We ran HSE06-D3(BJ)//r2SCAN+rVV10 on MoO2Br2 adsorbed on a full inhibitor layer of aniline (bound by aniline + OH* → C6H6N* + H2O; 4.5 per nm²), less one molecule per cell, on amorphous Al2O3 with 7.2 OH per nm² (1.11 nm² cell) (remark: not checked against measurements; one patch of a glass that a learned potential made; the slab has a lower form) and found that its adsorption energy for molecular (undissociated) adsorption, negative if favourable is -0.89 eV. When the P21/c monoclinic phase of HfO₂ with Al dopants at 12.5% of cation sites and charge-neutralizing O vacancies at 3.12% of sites (coherent with the (001) plane of the polar phase at +2% biaxial strain, in its own most stable orientation, one SQS supercell (Hf₂₈Al₄O₆₂)) is calculated with r2SCAN+rVV10, the density is 9.344 g/cm³ and the effective polar phonon frequency ω_eff is 334 cm-1. When an O atom (bonded to 2 In, 1 Ga and 1 Zn; 3.20 Å from the defect) at an O vacancy holding one H (charge -1; as H on metal; the missing O was bonded to 2 In and 2 Zn; nearest metals In at 1.7 Å, Zn at 1.9 Å, Zn at 2.0 Å, Zn at 2.6 Å and Zn at 3.3 Å) in a-In–Ga–Zn–O with cation ratio In:Ga:Zn = 1:1:2 is calculated with r2SCAN (remark: not checked against measurements; a learned potential made the glass; it may ionize in a larger cell; metals trap two of the electrons, and in HSE06 such forms are almost never as stable as charge +1; includes a lasting rearrangement of the glass; without the cell's charged background, about 0.2 eV higher per unit of positive charge; with the core hole its sign may differ), the O 1s binding energy shift in the initial-state approximation, relative to the O mean in the pristine film is 0.22 eV and the initial-state oxygen 1s core-electron binding energy minus that of the same atom without the defect is -0.61 eV. We ran PBEsol on Hf₀.₅Zr₀.₅O₂:Sc (Pca2₁, 6.25% cation-site substitution, 1.56% of O sites vacant for charge balance) ((001) film, -2% biaxial strain, Hf₁₅Zr₁₅Sc₂O₆₃ SQS cell, homogeneous polarization switching via the tetragonal phase) (remark: the same calculation in r2SCAN+rVV10 missed its lab check; real films switch at far lower fields) and found that its homogeneous-switching coercive field from the path's steepest slope, forward is 11.0 MV/cm and its homogeneous-switching coercive field from the path's steepest slope, backward is 10.6 MV/cm. We ran HSE06 on the (Sn_Ga + Hᵢ) complex in monoclinic InGaZnO₄ [#10] (ordered cation arrangement, net magnetization 1 μB (q = +1), 0 μB (q = 0), local-minimum rather than ground-state structure for q = +1) (remark: one charge is never the lowest (negative U); the pair isn't bound at some charges; one vibration describes it poorly; such barriers missed their lab check, and real ones can be far lower) and found that its classical electron-capture energy barrier from the crossing of the configuration-coordinate curves, initial charge +1 is 0.00 eV, its Marcus barrier for electron capture in charge state +1 is 0.03 eV, its classical hole capture barrier at charge 0 from the configuration coordinate diagram is 0.01 eV and its ΔEb for h⁺ capture (Marcus), initial charge state 0 is 0.00 eV. We ran PBEsol on ZB GaN containing 8.33% magnesium and 8.33% hafnium (cation basis) (zero pressure, one Ga₄₀Mg₄Hf₄N₄₈ SQS) (remark: not checked against measurements) and found that its a-axis length is 4.551 Å. When CH₂C(O)O* dissociation into CH₂* and CO₂* on Mo(111) is calculated with harmonic transition-state theory on r2SCAN+rVV10//rev-vdW-DF2 (remark: the same calculation in rev-vdW-DF2 missed its lab check on barriers), the log10(k1/s⁻¹), forward step, T = 200 °C is 0.5, the log10(k1/s⁻¹), forward step, T = 300 °C is 2.8, the log10(k1/s⁻¹), forward step, T = 400 °C is 4.4 and the log10 of the reverse rate coefficient in s⁻¹ per surface site at 300 °C, for unit coverages of the reacting species is 4.0. When an O atom (of a hydroxyl; neighbours Ga at 1.85 Å (which has 4 O), In at 2.11 Å (6 O); H at 1.003 Å; 1.0 Å from the defect) at interstitial H (charge +1; as a hydroxyl; nearest metals Ga at 2.5 Å, Ga at 2.5 Å, In at 2.6 Å, Ga at 2.9 Å and Ga at 3.3 Å) in a-In–Ga–Zn–O with cation ratio In:Ga:Zn = 1:2:1 is calculated with LAK with a full core hole on r2SCAN geometries (remark: such values missed their lab check; a learned potential made the glass), the oxygen K-edge absorption threshold shift ΔE relative to the same atom in the absence of the defect is 2.54 eV and the O K-edge XAS centroid shift vs. the same atom in the defect-free structure is 1.62 eV.